Calculated properties

With AM05, we obtain for VCrTi2Ta2C6 (C2) (remark: doubtful: it includes the strain energy of another functional's geometry) an energy of mixing from VTiTaC3 and CrTiTaC3 in the Imm2 structure of 2.200 meV/atom.